First-principles data

Calculations on a Zr atom occupying a Sc lattice site (site 3 of 3) in orthorhombic ordered Sc0.75In0.25N [Cmmm, #65] (1 of 12 replaced) with r²SCAN yield a lattice constant a of 6.423 Å, a lattice constant b of 12.87 Å, a lattice constant c of 4.549 Å, a mean distance from the doped site to its 6 nearest neighbours of 2.257 Å and a change in volume per atom of 0.339 %.
Calculations on orthorhombic MgInBi [Pnma, #62] with r²SCAN yield a lattice constant a of 8.102 Å, a lattice constant b of 5.011 Å and a lattice constant c of 8.432 Å.
Calculations on In2Ga2PAs3 [Pm] with r²SCAN yield a lattice constant a of 5.826 Å, a lattice constant b of 4.108 Å and a lattice constant c of 8.279 Å.
With PBEsol, we obtain for a Cl atom occupying a S lattice site in NaCl-type LuS (12.5% Cl-doped) a lattice constant a of 5.326 Å, a mean distance from the doped site to its 6 nearest neighbours of 2.826 Å and a change in volume per atom of 1.134 %.
Calculations on tetragonal Sc2MoSi2 [P4/mbm, #127] with r²SCAN yield a lattice constant a of 6.683 Å, a lattice constant c of 3.844 Å, a density of 4.682 g/cm³, a mean distance to the nearest neighbour of 2.559 Å and a shortest distance between two atoms of 2.419 Å.
With r²SCAN, we obtain for a Si atom occupying a Ga lattice site (site 1 of 7) in rhombohedral ordered Ga0.875Al0.125P [R3m, #160] (1 of 21 replaced) a lattice constant a of 3.859 Å, a lattice constant c of 75.26 Å, a mean distance from the doped site to its 4 nearest neighbours of 2.274 Å and a change in volume per atom of -0.447 %.
Calculations on a Sn atom occupying a Ga lattice site in trigonal Fe6Ga2B [P31m, #157] (1 of 6 replaced) with r²SCAN yield a lattice constant a of 6.481 Å, a lattice constant c of 2.937 Å, a mean distance from the doped site to its 9 nearest neighbours of 2.612 Å and a change in volume per atom of 2.295 %.
With r²SCAN, we obtain for K substituting for Hf (15-fold site) in Hf5Si3 [P63/mcm] (1 in 20) a lattice constant a of 7.885 Å, a lattice constant c of 5.557 Å, a mean distance from the doped site to its 15 nearest neighbours of 3.284 Å and a change in volume per atom of 2.204 %.
Calculations on a P atom occupying an In lattice site in 3R-CuInO2 (1 of 7 replaced) with r²SCAN yield a lattice constant a of 3.321 Å, a lattice constant c of 17.39 Å, a mean distance from the doped site to its 6 nearest neighbours of 2.233 Å and a change in volume per atom of 0.911 %.
Calculations on tetragonal Sr2Pd4Zn3In [P-4m2, #115] with r²SCAN yield a lattice constant a of 4.344 Å and a lattice constant c of 10.84 Å.
Calculations on Ta4Co5 [I4/mmm] with PBEsol yield a lattice constant a of 8.010 Å, a lattice constant c of 3.724 Å, a density of 14.16 g/cm³, a mean distance to the nearest neighbour of 2.491 Å and a shortest distance between two atoms of 2.448 Å.
With r2SCAN+D3(BJ), we obtain for a N atom occupying a S lattice site (site 2 of 2) in trigonal TaW3S2Se6 [P3m1, #156] (1 of 6 replaced) a lattice constant a of 3.296 Å, a lattice constant c of 25.61 Å, a mean distance from the doped site to its 3 nearest neighbours of 2.020 Å and a change in volume per atom of -0.737 %.
With r²SCAN, we obtain for rhombohedral Cu7Al6 [R-3m, #166] a lattice constant a of 4.851 Å, a lattice constant c of 25.27 Å, a density of 5.870 g/cm³, a mean distance to the nearest neighbour of 2.495 Å and a shortest distance between two atoms of 2.413 Å.
With r²SCAN, we obtain for a vanadium atom occupying a Ti lattice site (next to 8 Al and 4 Ti) in tetragonal Ti3InAl2 [P4/mmm, #123] (1 of 12 replaced) a lattice constant a of 2.872 Å, a lattice constant c of 12.23 Å, a mean distance from the doped site to its 12 nearest neighbours of 2.810 Å and a change in volume per atom of -1.058 %.
Calculations on orthorhombic Au4CdSb3 [Cmmm, #65] with r²SCAN (remark: doubtful: the k-mesh, or the interpolation on it, may be too coarse) yield a lattice constant a of 7.923 Å, a lattice constant b of 11.37 Å and a lattice constant c of 4.062 Å.
Calculations on rhombohedral Sc3Ti5N8 [R-3m, #166] with r²SCAN yield a lattice constant a of 6.103 Å and a lattice constant c of 15.01 Å.
With PBEsol, we obtain for YTiSi2O7 [C2] a lattice constant a of 6.610 Å, a lattice constant b of 8.554 Å and a lattice constant c of 4.659 Å.
Calculations on orthorhombic Ag5Au3Sn [Imm2, #44] with r²SCAN (remark: doubtful: the k-mesh, or the interpolation on it, may be too coarse) yield a lattice constant a of 4.086 Å, a lattice constant b of 8.929 Å and a lattice constant c of 8.881 Å.
With HSE06, we obtain for monoclinic ordered Ba0.2Sr0.8O [C2/m, #12] a lattice constant a of 12.28 Å, a lattice constant b of 3.693 Å, a lattice constant c of 9.081 Å and a β of the conventional cell of 119.5 °.
Calculations on SrMg2Zn2In2 [R-3m] with r²SCAN yield a lattice constant a of 4.628 Å and a lattice constant c of 27.41 Å.
With r²SCAN, we obtain for rhombohedral Hf2V3Fe [R-3m, #166] a lattice constant a of 5.163 Å and a lattice constant c of 12.00 Å.
With r²SCAN, we obtain for Mg3CdZn3O7 [Cm] a lattice constant a of 10.85 Å, a lattice constant b of 3.270 Å and a lattice constant c of 9.793 Å.
Calculations on Sc2Ni6B [Fm-3m] with r²SCAN yield a lattice constant a of 7.510 Å, a density of 7.101 g/cm³, a mean distance to the nearest neighbour of 2.117 Å and a shortest distance between two atoms of 1.963 Å.
With r²SCAN, we obtain for tetragonal AgIn2AsTe2 [I-4m2, #119] a lattice constant a of 4.451 Å, a lattice constant c of 19.43 Å, a density of 5.758 g/cm³, a mean distance to the nearest neighbour of 2.722 Å and a mean distance from As to its 4 nearest neighbours of 2.670 Å.
With r²SCAN, we obtain for Tl substituting for Al in V3W2Al [P4/mmm] (1 in 4) a lattice constant a of 3.135 Å, a lattice constant c of 8.978 Å, a mean distance from the doped site to its 14 nearest neighbours of 2.891 Å and a change in volume per atom of 2.092 %.
With r²SCAN, we obtain for CdHg2STe2 [Imm2] a lattice constant a of 4.500 Å, a lattice constant b of 4.508 Å and a lattice constant c of 18.91 Å.
With HSE06, we obtain for Na4TlI5 [Immm] a lattice constant a of 4.641 Å, a lattice constant b of 6.716 Å, a lattice constant c of 23.50 Å, a density of 4.221 g/cm³, a mean distance to the nearest neighbour of 3.247 Å and a shortest distance between two atoms of 3.203 Å.
Calculations on a Ba atom occupying a Sr lattice site in trigonal ordered Sr0.5Ca0.5AuSn [P-3m1, #164] (1 of 6 replaced) with PBEsol yield a lattice constant a of 4.784 Å, a lattice constant c of 7.558 Å, a mean distance from the doped site to its 14 nearest neighbours of 3.610 Å and a change in volume per atom of 1.236 %.
With r²SCAN, we obtain for Pb substituting for Sn (next to 2 Ge and 2 Si) in SnGe4Si [P1] (1 in 4) a lattice constant a of 4.098 Å, a lattice constant b of 7.115 Å, a lattice constant c of 10.83 Å, a mean distance from the doped site to its 4 nearest neighbours of 2.643 Å and a change in volume per atom of 0.755 %.
Calculations on an As atom occupying a Ge lattice site in tetragonal FeAlGe [I4mm, #107] (1 of 9 replaced) with r²SCAN yield a lattice constant a of 3.169 Å, a lattice constant c of 7.818 Å, a mean distance from the doped site to its 10 nearest neighbours of 2.598 Å and a change in volume per atom of 0.807 %.
With r²SCAN, we obtain for triclinic Sc3In7 [P-1, #2] a lattice constant a of 4.414 Å, a lattice constant b of 6.306 Å and a lattice constant c of 8.554 Å.
Calculations on a Ni atom occupying a Ge lattice site in phenacite-type Ge3N4 (4.17% Ni-doped) with r²SCAN yield a lattice constant a of 8.052 Å, a lattice constant c of 3.082 Å, a mean distance from the doped site to its 4 nearest neighbours of 1.863 Å and a change in volume per atom of 0.333 %.